Simulation summary

compound & symmetry & functional & result \\
\hline
WGeSi & Cmcm & PET-MAD-S 1.6 (machine-learned potential) & VRH shear modulus G 152.9 GPa; Young's modulus (Voigt–Reuss–Hill average) 361.6 GPa; Poisson's ratio (Hill) 0.183; longitudinal sound speed in the polycrystalline material 5.959 km s⁻¹; shear sound speed (polycrystalline) 3.712 km s⁻¹; Debye characteristic temperature from elastic data 503.0 K \\
CuAu-I Al$_{0.5}$Ga$_{0.5}$As & - & GFN1-xTB (tight binding) & VRH shear modulus G 28.65 GPa; Young's modulus (Voigt–Reuss–Hill average) 74.56 GPa; alloy formation enthalpy from the F-43m parent compounds GaAs and AlAs -30.06 meV atom⁻¹; Poisson's ratio (Hill) 0.301; longitudinal sound speed in the polycrystalline material 4.736 km s⁻¹; shear sound speed (polycrystalline) 2.525 km s⁻¹ \\
ordered GaAs$_{0.25}$P$_{0.75}$ & P-43m & DFT-PBEsol & VRH shear modulus G 50.56 GPa; Young's modulus (Voigt–Reuss–Hill average) 125.6 GPa; alloy formation enthalpy from the F-43m parent compounds GaP and GaAs 6.400 meV atom⁻¹; Poisson's ratio (Hill) 0.242; empirically estimated Vickers hardness 7.635 GPa; longitudinal sound speed in the polycrystalline material 5.755 km s⁻¹ \\
HfTaTi2Ge4Si4 & C222 & PET-MAD-S 1.6 (machine-learned potential) & VRH shear modulus G 93.74 GPa; Young's modulus (Voigt–Reuss–Hill average) 226.4 GPa; ω$_{max}$(Γ) of the simulation cell 362.5 cm^-1; alloy formation enthalpy from the F222 parent compounds HfTiGe$_2$Si$_2$ and TaTiGe$_2$Si$_2$ -2.318 meV atom⁻¹ \\
NaLi$_3$PbO$_4$ & P-1 & DFT-PBEsol & VRH shear modulus G 37.85 GPa; Young's modulus (Voigt–Reuss–Hill average) 96.60 GPa; ω$_{max}$(Γ) of the simulation cell 598.5 cm^-1; Poisson's ratio (Hill) 0.276; longitudinal sound speed in the polycrystalline material 4.832 km s⁻¹; shear sound speed (polycrystalline) 2.688 km s⁻¹ \\
Al5In3Ga4As12 & P1 & PET-OMat-S (machine-learned potential) & VRH shear modulus G 34.23 GPa; Young's modulus (Voigt–Reuss–Hill average) 86.11 GPa; ω$_{max}$(Γ) of the simulation cell 351.6 cm^-1; alloy formation enthalpy from the Cm parent compounds In$_2$GaAs$_3$ and Al$_2$GaAs$_3$ 5.215 meV atom⁻¹ \\
ordered NiPtGe$_{0.5}$Si$_{1.5}$ & Pm & PET-OMat-S (machine-learned potential) & VRH shear modulus G 57.09 GPa; Young's modulus (Voigt–Reuss–Hill average) 152.7 GPa; ω$_{max}$(Γ) of the simulation cell 434.6 cm^-1; alloy formation enthalpy from the Pm parent compounds Ni$_4$GeSi$_3$ and Pt$_4$GeSi$_3$ 11.88 meV atom⁻¹ \\
Ag4AlGa3O8 & R-3m & DFT-PBEsol & VRH shear modulus G 52.33 GPa; Young's modulus (Voigt–Reuss–Hill average) 141.5 GPa; second-order elastic constant C$_{11}$ 256.9 GPa; second-order elastic constant C$_{12}$ 90.07 GPa; second-order elastic constant C$_{13}$ 82.18 GPa; second-order elastic constant C$_{33}$ 452.2 GPa \\